Simulation summary

crystal  case  method  remark  ¹⁷O quadrupolar coupling constant C_Q [MHz]
amorphous InGaZnO4  O atom (bonded to 1 In, 1 Ga and 2 Zn; 2.92 Å from the defect) at interstitial H (charge -1; as a hydroxyl; nearest metals Zn at 2.4 Å, Zn at 2.4 Å, Zn at 2.5 Å, In at 2.7 Å and Ga at 2.8 Å)  LAK on r²SCAN geometries  such values missed their lab check; a learned potential made the glass; metals trap two of the electrons, and in HSE06 such forms are almost never as stable as charge +1; includes a lasting rearrangement of the glass  3.76